Crystal, Symmetry, Case, Theory, Remark, Result
a-SiOₓ with x = 1.5 and one extra Li atom, -, "q = +1, E_F = E_g/2 above the VBM, average of the lowest-energy sites of all cells", DD-PBE0 on r2SCAN geometries, not checked against measurements; the glass is a bond-switching model, solution energy (against a free Li atom) -2.64 eV
ordinary-density a-SiO₂ constructed with a bond-switching algorithm, -, "one CO molecule, deepest energy well in a single cell, centered 3 Å from the closest atom of the undisturbed matrix, with a closest contact of 2.97 Å between C and O", rev-vdW-DF2 on r2SCAN+rVV10 geometries, not checked against measurements; the glass is a bond-switching model, "solution energy (from the free gas, negative if bound) -0.27 eV"
Rh, Fm-3m, Ni on Rh's site, RPBE on r2SCAN geometries, not checked against measurements, solution energy (against bulk Ni) 0.22 eV
interstitial Zn in fluorinated silica glass (SiOF) containing 7% F, -, "total cell charge 0, mean over cells of the lowest-energy site", HSE06 on r2SCAN geometries, not checked against measurements; the glass is a bond-switching model, solution energy (against a free Zn atom) 0.15 eV